Rh–Au pair (neutral atoms, isolated), lowest electronic state found, relative to the separate atoms by scalar-relativistic LDA (remark: not checked against measurements) → potential energy of interaction with the atoms 1.5 Å apart 25.03 eV, potential energy of interaction with the atoms 1.6 Å apart 14.50 eV, potential energy of interaction with the atoms 1.8 Å apart 3.231 eV, potential energy of interaction with the atoms 2 Å apart -1.331 eV, potential energy of interaction with the atoms 2.2 Å apart -2.919 eV, potential energy of interaction with the atoms 2.4 Å apart -3.251 eV
InGaZnO₄ (amorphous), Zn atom (neighbours O at 1.88, 1.99 and 2.02 Å; nearest metal Ga at 2.84 Å; 1.96 Å from the defect) at an O vacancy (charge +1; the missing O was bonded to 1 Ga and 3 Zn; nearest metals Ga at 1.6 Å, Zn at 2.0 Å, Zn at 2.7 Å, Zn at 2.8 Å and Ga at 3.6 Å) by HSE06 on r²SCAN geometries (remark: a learned potential made the glass; this form is never the stable one in HSE06) → s-orbital spin population in the atom's PAW sphere 0.012 electrons, p-electron spin moment of the atom within its PAW sphere 0.029 electrons, spin-up minus spin-down d occupation in the atom's PAW sphere 0.019 electrons
gaseous NiO, name: nickel monoxide by r²SCAN-D4//ωB97X-D3(BJ) (remark: not checked against measurements; the double hybrid and the other functionals disagree) → vertical IE 9.27 eV
amorphous mixed oxide of indium, gallium and zinc in the atomic proportions 2:1:2, In atom (bonded to 5 O at 2.10 to 2.28 Å), defect-free, quenched sample 2 by HSE06 on r²SCAN geometries (remark: such values missed their lab check, which had only other elements; a learned potential made the glass) → ¹¹⁵In nuclear quadrupole coupling constant (C_Q) -188 MHz
wurtzite CdS, Ta_{Cd} by r²SCAN+rVV10 with HSE06 band edges (remark: spin-orbit coupling matters here, and is left out; less sure for a partly filled d or f shell) → charge-state transition level (+1/+2) referenced to the VBM 1.46 eV, charge-state transition level (+1/+2) under the CBM 0.77 eV
Au [Fm3̄m, no. 225], (111) fault at 50% of the 1/6[112̄] shear displacement, in a short supercell by r2SCAN meta-GGA (remark: rough) → normal displacement across the fault (positive for expansion) 0.09 Å
freestanding WSe₂ monolayer with adsorbed HCl, coverage 0.66 per nm², intact by r²SCAN+rVV10 → min. d(H···Se), H-bond with the adsorbed molecule's Cl-H as the donor 2.56 Å, largest Δd(Cl-H) on adsorption 0.011 Å
amorphous oxide of Ga and Zn in the atomic ratio 1:1, Zn atom (bonded to 5 O; 3.31 Å from the defect) at an O vacancy holding two H (charge 0; as two H on metals; the missing O was bonded to 2 Ga and 2 Zn; nearest metals Ga at 1.9 Å, Zn at 2.3 Å, Zn at 2.7 Å, Zn at 3.0 Å and Ga at 3.0 Å) by HSE06 on r²SCAN geometries (remark: such values missed their lab check; a learned potential made the glass) → ⁶⁷Zn quadrupole coupling constant (C_Q) -14.0 MHz